Computed values

Formula & Symmetry & Case & Theory & Atomic spin population (Voronoi partitioning) [electrons] \\
\hline
monoclinic HfO2 & P21/c & Rh on Hf's site, charge +1, spin 1, about C1 symmetry, nucleus: O with 1 Rh at 1.84 Å and 2 Hf at 2.31 to 2.33 Å, 1.84 Å from the atom with the most spin & r2SCAN on HSE06 geometries & 0.420 \\